DFT results

crystal  symmetry  functional  net magnetic moment [μB per atom]
GeAs3S6  R3, No. 146  rev-vdW-DF2  0.00
Li5Fe7O12  C2  r2SCAN+U  0.54